Simulation summary

At the PET-MAD-S 1.6 (machine-learned potential) level, ZnCdMg4O6 (#10) (remark: without LO-TO splitting) shows a maximum zone-center phonon frequency (no LO-TO splitting) of 623 cm^-1.

According to GGA-PBEsol, ZrTiSi (P-62m) has a bulk modulus K of 146 GPa.

At the GGA-PBEsol level, KIO3 (#31) shows a one-third of the trace of the high-frequency dielectric tensor of 4.129 and a static refractive index n(0) averaged over directions of 2.032. Experimentally, KIO3 (monoclinic) has a refractive index of 1.7 (single crystal, at 589 nm, least principal value).

At the rev-vdW-DF2 level, SnPb3Se2Te2 (#160) (remark: doubtful: it includes the strain energy of another functional's geometry) shows an E_form of -0.5 eV/atom.